crystal	space group	method	result
Ca4O3	P-3m1	r2SCAN meta-GGA	total magnetic moment per atom 0.01 μB per atom
ScFeRh2	Fm-3m	r2SCAN meta-GGA	formation enthalpy -0.61 eV per atom